DFT results

rev-vdW-DF2 predicts that Zr4NbN5 [R-3m, No. 166] has a calculated band gap of 0.00 eV.